DFT results

crystal  space group  case  functional  remark  surface energy [J/m2]
NiCuAl2  Fm-3m  (110) surface, 8.2 Å film  HSE  doubtful: it includes the strain energy of another functional's geometry  1.40